DFT results

Compound  Case  Functional  Remark  Quadrupole coupling C_Q of ¹⁷O [MHz]  Field-gradient asymmetry η
InGaZnO4 with an amorphous structure  O atom (neighbours Ga at 1.94 Å (which has 3 O), Zn at 1.94 Å (5 O), In at 2.18 Å (6 O), In at 2.20 Å (6 O); 3.75 Å from the defect) at an O vacancy holding one H (charge -1; as H on metal; the missing O was bonded to 1 In, 2 Ga and 1 Zn; nearest metals Ga at 2.0 Å, Zn at 2.0 Å, Ga at 2.2 Å, In at 2.4 Å and Zn at 3.3 Å)  r2SCAN  such values missed their lab check; a learned potential made the glass; it may ionize in a larger cell; metals trap two of the electrons, and in HSE06 such forms are almost never as stable as charge +1  -2.32  0.61